DFT results

[GGA-PBEsol] TaW2 [I4/mmm]: formation energy from the elements = -0.11 eV/atom